Calculated properties

When Na3MnH8 (space group I-42m) is calculated with r²SCAN shifted to the HSE06 gap, the n⊥c (λ = 589 nm) is 1.84 and the c-axis refractive index at 589 nm is 1.86.
We ran r²SCAN+U shifted to the HSE06 gap on K3Na3NiF8 (space group R-3m) and found that its n⊥c (λ = 589 nm) is 1.39 and its c-axis refractive index at 589 nm is 1.40.
We ran r²SCAN shifted to the HSE06 gap on Li16Ta2ON8 (space group R-3) and found that its n⊥c (λ = 589 nm) is 2.17 and its c-axis refractive index at 589 nm is 2.15.
When AuCs₂MnSe₄ (space group Amm2) is calculated with r²SCAN+rVV10 shifted to the HSE06 gap, the index of refraction along a at a wavelength of 589 nm is 3.34, the index of refraction along b at a wavelength of 589 nm is 1.81 and the c-axis refractive index at 589 nm is 2.50.
When Be₂CdK₂S₄ (space group C2/m) is calculated with r²SCAN shifted to the HSE06 gap, the refractive index at 589 nm at 36° to the c axis is 2.11, the index of refraction along b at a wavelength of 589 nm is 2.20 and the 589 nm refractive index along an indicatrix axis inclined at 16° to a is 2.22.
When TlSrI3 (space group Cmcm) is calculated with r²SCAN shifted to the HSE06 gap + SOC, the index of refraction along a at a wavelength of 589 nm is 2.24, the index of refraction along b at a wavelength of 589 nm is 2.19 and the c-axis refractive index at 589 nm is 2.17.
When Cs₃Pr₂Se₆Sm (space group C2/m) is calculated with r²SCAN+rVV10 shifted to the HSE06 gap, the refractive index at 589 nm normal to the ab plane is 2.36, the index of refraction along b at a wavelength of 589 nm is 2.49 and the index of refraction along a at a wavelength of 589 nm is 2.49.
We ran r²SCAN+rVV10 shifted to the HSE06 gap on AgTeAt (space group C2/m) and found that its index of refraction along b at a wavelength of 589 nm is 3.42, its c-axis refractive index at 589 nm is 2.91 and its index of refraction for 589 nm light polarized perpendicular to the bc-plane is 5.31.
We ran r²SCAN+rVV10 shifted to the HSE06 gap on Cs2(O2)Br (space group C2/m) and found that its 589 nm refractive index along an indicatrix axis inclined at 39° to a is 1.56, its refractive index at 589 nm at 46° to the c axis is 1.57 and its index of refraction along b at a wavelength of 589 nm is 1.64.
We ran r²SCAN+U shifted to the HSE06 gap on Ag₇CoF₁₂ (space group P1̄) and found that its refractive index at 589 nm at 13° to the c axis is 0.68, its refractive index at 589 nm for light polarized at 33° to b is 1.12 and its 589 nm refractive index along an indicatrix axis inclined at 10° to a is 1.68.
When C₄Cs₂N₄Pt (space group Imma) is calculated with r²SCAN shifted to the HSE06 gap, the index of refraction along a at a wavelength of 589 nm is 1.58, the index of refraction along b at a wavelength of 589 nm is 1.77 and the c-axis refractive index at 589 nm is 1.77.
When Cd2FeI6 (space group C2/m) is calculated with r²SCAN+U+rVV10 shifted to the HSE06 gap, the refractive index at 589 nm at 5° to the c axis is 2.30, the refractive index at 589 nm nearly normal to the bc plane is 2.37 and the index of refraction along b at a wavelength of 589 nm is 2.39.
We ran r²SCAN+rVV10 shifted to the HSE06 gap on InMnTe₃Y (space group P2₁/m) and found that its 589 nm refractive index along an indicatrix axis inclined at 34° to a is 3.69, its index of refraction along b at a wavelength of 589 nm is 3.72 and its refractive index at 589 nm at 49° to the c axis is 3.78.
When Janus SnSeS (space group P3m1) is calculated with r²SCAN+rVV10 shifted to the HSE06 gap, the n⊥c (λ = 589 nm) is 3.30 and the c-axis refractive index at 589 nm is 3.21.
We ran r²SCAN shifted to the HSE06 gap on Ca₄O₆Pt (space group R3̄c) and found that its n⊥c (λ = 589 nm) is 2.08 and its c-axis refractive index at 589 nm is 2.12.
When CsTlOsCl6 (space group C2) is calculated with r²SCAN+rVV10 shifted to the HSE06 gap, the index of refraction along b at a wavelength of 589 nm is 0.71, the index of refraction along a at a wavelength of 589 nm is 1.64 and the refractive index at 589 nm normal to the ab plane is 1.89.
We ran r²SCAN shifted to the HSE06 gap on O₁₂Pu₃Rb₂Ru (space group P2) and found that its index of refraction along b at a wavelength of 589 nm is 2.47, its refractive index at 589 nm at 15° to the c axis is 2.66 and its 589 nm refractive index along an indicatrix axis inclined at 13° to a is 2.79.
When Bi₂CaCs₂Sr (space group P4̄m2) is calculated with r²SCAN shifted to the HSE06 gap + SOC, the n⊥c (λ = 589 nm) is 3.37 and the c-axis refractive index at 589 nm is 3.33.
We ran r²SCAN+U+rVV10 shifted to the HSE06 gap on F₆NaW (space group P1̄) and found that its 589 nm refractive index along an indicatrix axis inclined at 26° to a is 1.56, its refractive index at 589 nm at 46° to the c axis is 1.58 and its refractive index at 589 nm at 44° to the c axis is 1.60.
We ran r²SCAN shifted to the HSE06 gap on cadmium thiogallate (CdGa₂S₄) and found that its n⊥c (λ = 589 nm) is 2.42 and its c-axis refractive index at 589 nm is 2.40. Measurements on it find a refractive index of 2.3 (single crystal, at 500 nm, in the basal plane).
We ran r²SCAN+rVV10 shifted to the HSE06 gap on P₆Se₁₈Zn₄ (space group C2/m) and found that its refractive index at 589 nm at 43° to the c axis is 2.72, its 589 nm refractive index along an indicatrix axis inclined at 37° to a is 2.90 and its index of refraction along b at a wavelength of 589 nm is 2.98.
When CuMg₃₀MnO₃₂ (space group P4/mmm) is calculated with r²SCAN+U shifted to the HSE06 gap, the n⊥c (λ = 589 nm) is 2.08 and the c-axis refractive index at 589 nm is 1.70.
We ran r²SCAN+U shifted to the HSE06 gap on Cr₃GeLi₃O₈ (space group R3̄m) and found that its n⊥c (λ = 589 nm) is 2.04 and its c-axis refractive index at 589 nm is 1.87.
When Ag3Mo3O9(AsO4) (space group P-1) is calculated with r²SCAN shifted to the HSE06 gap, the refractive index at 589 nm at 32° to the c axis is 2.32, the 589 nm refractive index along an indicatrix axis inclined at 23° to a is 2.35 and the refractive index at 589 nm nearly normal to the ac plane is 2.49.
When ZnCrP2O7 (space group P21/c) is calculated with r²SCAN+U shifted to the HSE06 gap, the refractive index at 589 nm at 40° to the c axis is 1.67, the 589 nm refractive index along an indicatrix axis inclined at 20° to a is 1.70 and the index of refraction along b at a wavelength of 589 nm is 1.71.
We ran r²SCAN+rVV10 shifted to the HSE06 gap on C₁₂H₁₄N₄O₄Zn (space group C2/c) and found that its 589 nm refractive index along an indicatrix axis inclined at 19° to a is 1.56, its index of refraction along b at a wavelength of 589 nm is 1.66 and its refractive index at 589 nm at 22° to the c axis is 1.73.
When Eu₂NbO₇Sc (space group Imma) is calculated with r²SCAN shifted to the HSE06 gap, the index of refraction along a at a wavelength of 589 nm is 2.21, the index of refraction along b at a wavelength of 589 nm is 2.14 and the c-axis refractive index at 589 nm is 2.19.
When GeInTe₃ (space group P3̄1m) is calculated with r²SCAN shifted to the HSE06 gap + SOC, the n⊥c (λ = 589 nm) is 4.51 and the c-axis refractive index at 589 nm is 3.33.
We ran r²SCAN shifted to the HSE06 gap on KAl(BH4)4 (space group Fddd) and found that its index of refraction along a at a wavelength of 589 nm is 1.58, its index of refraction along b at a wavelength of 589 nm is 1.54 and its c-axis refractive index at 589 nm is 1.58.
When C₁₈H₁₅ClN₄O₂ (space group P1̄) is calculated with r²SCAN+rVV10 shifted to the HSE06 gap, the 589 nm refractive index along an indicatrix axis inclined at 37° to a is 1.61, the 589 nm refractive index along an indicatrix axis inclined at 56° to a is 2.22 and the refractive index at 589 nm for light polarized at 38° to b is 3.73.
When CsMgSbS3 (space group P21/m) is calculated with r²SCAN+rVV10 shifted to the HSE06 gap, the refractive index at 589 nm at 8° to the c axis is 2.24, the refractive index at 589 nm nearly normal to the bc plane is 2.63 and the index of refraction along b at a wavelength of 589 nm is 2.78.
When TlBi2O4Br (space group P4/mmm) is calculated with r²SCAN shifted to the HSE06 gap, the n⊥c (λ = 589 nm) is 2.51 and the c-axis refractive index at 589 nm is 2.40.